With r2SCAN meta-GGA, we obtain for orthorhombic LaCu$_5$Ga$_7$ in No. 44 a magnetic moment of 0.00 Bohr magnetons per atom. With r2SCAN+rVV10, we obtain for tetragonal CdZn$_4$TeSe$_4$ in No. 119 a magnetic moment of 0.00 Bohr magnetons per atom. Calculations on Ba4Cu2Sc2O9 in Fmmm with r2SCAN meta-GGA yield a magnetic moment of 0.00 Bohr magnetons per atom. Calculations on trigonal BaGe$_4$O$_9$ in No. 150 with r2SCAN meta-GGA yield a magnetic moment of 0.00 Bohr magnetons per atom. Calculations on orthorhombic La$_4$NiO$_8$ in No. 65 with r2SCAN+U+rVV10 yield a magnetic moment of 0.00 Bohr magnetons per atom. With HSE06 hybrid DFT, we obtain for monoclinic GaZr$_7$Mo$_8$O$_{32}$ in No. 5 a magnetic moment of 0.31 Bohr magnetons per atom. Calculations on tetragonal Ca$_2$Eu$_2$Mg$_2$N in No. 141 with r2SCAN+rVV10 yield a magnetic moment of 2.12 Bohr magnetons per atom. With r2SCAN meta-GGA, we obtain for Nb4PTe4 in Pbam a magnetic moment of 0.00 Bohr magnetons per atom. With r2SCAN+rVV10, we obtain for orthorhombic Ba$_4$InSbO$_8$ in No. 65 a magnetic moment of 0.00 Bohr magnetons per atom. Calculations on monoclinic Ta$_2$TeSe$_2$ in No. 11 with r2SCAN+rVV10 yield a magnetic moment of 0.00 Bohr magnetons per atom. With r2SCAN meta-GGA, we obtain for tetragonal LaZrIr in No. 129 a magnetic moment of 0.00 Bohr magnetons per atom. With r2SCAN+rVV10, we obtain for orthorhombic HfTaB$_2$ in No. 38 a magnetic moment of 0.00 Bohr magnetons per atom. Calculations on La2MgTiO6 in P21/c with r2SCANh yield a magnetic moment of 0.00 Bohr magnetons per atom. Calculations on Fe6Ga in R-3m with r2SCAN meta-GGA yield a magnetic moment of 2.17 Bohr magnetons per atom. Calculations on La3AgSnS7 in P6_3 with r2SCAN+rVV10 yield a magnetic moment of 0.00 Bohr magnetons per atom. Calculations on hexagonal Gd$_2$Co$_7$B$_3$ in No. 191 with r2SCAN meta-GGA (remark: the magnetic order is undecided) yield a magnetic moment of 0.12 Bohr magnetons per atom. In experiments on it, the saturation moment per atom is 0.817 μB.